Calculations on the reaction [C2H3O2]* + Mo(PhEt)2 → [C2H3O2]Mo(PhEt)* + PhEt (Mo(PhEt)2 = bis(ethylbenzene)molybdenum) at a full inhibitor layer of acetic acid (bound by AcOH + OH* → C2H3O2* + H2O; 3.4 per nm²) on amorphous SiO2 with 4.1 OH per nm² (1.45 nm² cell, gas at 10 Pa) with transition-state theory on r2SCAN+rVV10 (remark: not checked against measurements; from a constrained structure, not a true saddle; one patch of a glass that a learned potential made; the separated products may be too high; the slab has a lower form; with estimated vibrations) yield a log10 of the net rate per site in s⁻¹ at 150 °C, ignoring competing reactions of -19.9, a log10 of the net rate per site in s⁻¹ at 250 °C, ignoring competing reactions of -16.4 and a log10 of the net rate per site in s⁻¹ at 350 °C, ignoring competing reactions of -14.1.
Calculations on the reaction [C5H9O2]* + Ru(tmm)(CO)3 → [C5H9O2]Ru(tmm)(CO)2* + CO (Ru(tmm)(CO)3 = tricarbonyl(trimethylenemethane)ruthenium) at a full inhibitor layer of pivalic acid (bound by tBuCOOH → C5H9O2* + ½ H2; 3.8 per nm²) on bare Ru(0001) (1.57 nm² cell, gas at 10 Pa) with transition-state theory on r2SCAN+rVV10 (remark: not checked against measurements; from a constrained structure, not a true saddle; the final products' energy is unknown; with estimated vibrations) yield a log10 of the net rate per site in s⁻¹ at 150 °C, ignoring competing reactions of -36.3, a log10 of the net rate per site in s⁻¹ at 250 °C, ignoring competing reactions of -29.6 and a log10 of the net rate per site in s⁻¹ at 350 °C, ignoring competing reactions of -25.0.
With transition-state theory on HSE06-D3(BJ)//r2SCAN+rVV10, we obtain for the reaction N-H* + MoCl5 → N-MoCl4* + HCl at a full inhibitor layer of 1,2-ethanedithiol (bound by ethanedithiol + NH2* → C2H5S2* + NH3; 3.4 per nm²) on amorphous Si3N4 with surface densities of 4.3 NH2 and 4.3 NH per nm² (cell footprint 1.16 nm², gas pressure set to 10 Pa) (remark: not checked against measurements; its edge-sharing tetrahedra may be unusually reactive; one patch of a glass that a learned potential made; the reference layer relaxed to a lower form; the slab has a lower form; with estimated vibrations) a log10 of the net rate per site in s⁻¹ at 250 °C, ignoring competing reactions of -13.0, a log10 of the net rate per site in s⁻¹ at 400 °C, ignoring competing reactions of -10.6 and a log10 of the net rate per site in s⁻¹ at 550 °C, ignoring competing reactions of -9.0.
With transition-state theory on rev-vdW-DF2//r2SCAN+rVV10, we obtain for the reaction C2H5O* → C2H4O + H* at a full inhibitor layer of ethanol (bound by EtOH → C2H5O* + ½ H2; 6.7 per nm²) on bare W(110) (1.48 nm² cell) (remark: r2SCAN+rVV10 missed its lab check on layers' densities and losses; the loss may only thin the layer; with estimated vibrations) a log10 of the net rate per site in s⁻¹ at 150 °C, ignoring competing reactions of 2.6, a log10 of the net rate per site in s⁻¹ at 250 °C, ignoring competing reactions of 5.3, a log10 of the net rate per site in s⁻¹ at 350 °C, ignoring competing reactions of 7.1 and a log10 of the net rate per site in s⁻¹ at 450 °C, ignoring competing reactions of 8.2.
Calculations on the reaction [C4H12NSi]* + Mo(C6H6)2 → [C4H12NSi]Mo(C6H6)* + C6H6 at a full inhibitor layer of bis(dimethylamino)dimethylsilane (bound by SiMe2(NMe2)2 + H* → SiC4H12N* + C2H7N; 1.8 per nm²), less one molecule per cell, on amorphous Al2O3 with 7.2 OH per 100 Å² of surface (cell footprint 1.11 nm², gas pressure set to 10 Pa) with transition-state theory on HSE06-D3(BJ)//r2SCAN+rVV10 (remark: not checked against measurements; a structure isn't fully relaxed; an unconfirmed saddle; one patch of a glass that a learned potential made; the slab has a lower form; with estimated vibrations) yield a log10 of the net rate per site in s⁻¹ at 150 °C, ignoring competing reactions of -25.1, a log10 of the net rate per site in s⁻¹ at 250 °C, ignoring competing reactions of -19.9 and a log10 of the net rate per site in s⁻¹ at 350 °C, ignoring competing reactions of -16.5.
With transition-state theory on ωB97M-V//r2SCAN+rVV10, we obtain for the reaction O-H* + Ru(chd)(CO)3 → O-Ru(CO)3(chd·H)* (Ru(chd)(CO)3 = tricarbonyl(1,3-cyclohexadiene)ruthenium) on amorphous HfO2 with 6.7 OH per 100 Å² of surface (cell footprint 1.19 nm², gas pressure set to 10 Pa) (remark: r2SCAN+rVV10 missed its lab check on sticking probabilities; a lower path may exist; includes a surface proton's move; one patch of a glass that a learned potential made; the product can fall back, so it assumes a further step that takes 1 s; with estimated vibrations) a log10 of the net rate per site in s⁻¹ at 150 °C, ignoring competing reactions of -21.9, a log10 of the net rate per site in s⁻¹ at 250 °C, ignoring competing reactions of -20.4, a log10 of the net rate per site in s⁻¹ at 350 °C, ignoring competing reactions of -19.4 and a log10 of the net rate per site in s⁻¹ at 450 °C, ignoring competing reactions of -18.7.
Calculations on the reaction Mo(cht)(CO)3 → Mo(cht)(CO)2* + CO* (Mo(cht)(CO)3 = tricarbonyl(cycloheptatriene)molybdenum) at a full inhibitor layer of butylphosphonic acid (bound by BuPO3H2 → PC4H10O3* + ½ H2; 5.6 per nm²) on clean TiN (100) facet (cell footprint 1.78 nm², gas pressure set to 10 Pa) with transition-state theory on rev-vdW-DF2//r2SCAN+rVV10 (remark: not checked against measurements; a surface atom is drawn up, over an unknown barrier; from a constrained structure, not a true saddle; its electronic state is in doubt; the final products' energy is unknown; with estimated vibrations) yield a log10 of the net rate per site in s⁻¹ at 150 °C, ignoring competing reactions of -110.8, a log10 of the net rate per site in s⁻¹ at 250 °C, ignoring competing reactions of -90.3 and a log10 of the net rate per site in s⁻¹ at 350 °C, ignoring competing reactions of -76.3.